In$_2$PtSr (space group Cmcm)
functional: PBEsol+SOC
plasma frequency: 4.0 eV
root-mean-square Fermi velocity: 0.58 ×10⁶ m/s
logarithmic moment ω$_{ln}$ of the Eliashberg function: 10 meV
coupling-weighted RMS phonon energy: 12 meV
λ⟨ω²⟩: 44 meV²
energy below which phonons contribute 50% of the EPC constant λ: 11 meV